Simulation summary

Compound & System & Functional & Remark & Result \\
\hline
silicon vacancy close to the interface between a SiO₂ overlayer and 4H-SiC(11̄00) & site bonded to 3 C + 1 O, 4H-SiC region, 1.0 Å from interface 1 & r²SCAN & one site in one model; includes a wider rearrangement of the stack; its rebonding leaves an atom further out short of a bond; not converged with the cell's size; the same calculation in HSE06 missed its lab check & Hubbard U of the defect level, U_eff, with q = -3 as the middle charge state -0.14 eV \\
sodium and indium co-doped ZnO, rocksalt phase, at 8.33% and 8.33% of the cation sites, respectively & unstressed, disorder represented by a single Zn₄₀Na₄In₄O₄₈ quasirandom cell & r²SCAN+rVV10 & - & average Bader charge of Zn 1.33 e; average Bader charge of In 1.91 e; average Bader charge of Na 0.85 e; average Bader charge of O -1.34 e \\